Simulation summary

OH-terminated amorphous SiO2 (4.1 OH nm⁻²), reaction Ru(tmm)(CO)3 → Ru(tmm)(CO)2* + CO (Ru(tmm)(CO)3 = tricarbonyl(trimethylenemethane)ruthenium) at a full inhibitor layer of trimethoxy(propyl)silane (bound by Si(nPr)(OMe)3 + H* → SiC5H13O2* + CH4O; 2.8 per nm²), A = 1.45 nm², P = 10 Pa by transition-state theory on HSE06-D3(BJ)//r2SCAN+rVV10 (remark: not checked against measurements; a structure isn't fully relaxed; from a constrained structure, not a true saddle; one patch of a glass that a learned potential made; the final products' energy is unknown; the slab has a lower form; with estimated vibrations) -> log10 of net reaction events per site per second at 150 °C, disregarding competing reactions -77.8, log10 of net reaction events per site per second at 250 °C, disregarding competing reactions -63.3, log10 of net reaction events per site per second at 350 °C, disregarding competing reactions -53.4
Ge(100)-(2×1), with one SH and one H on each dimer, and every SH on the same side of the row, recoil ejection of Ge(SH) from the surface, recoil group: whole Ge(SH), direction: outward normal, Ge-Ge bonds to surface: 3, depth of group's Ge below highest atom: 2.38 Å, cell: 1.28 nm², temperature: 0 K by r2SCAN+rVV10 on r2SCAN geometries (remark: the same calculation in r2SCAN missed its lab check on differences between elements' cohesive energies) -> ΔE for removal of neutral Ge(SH) to infinity (all atoms frozen) 5.28 eV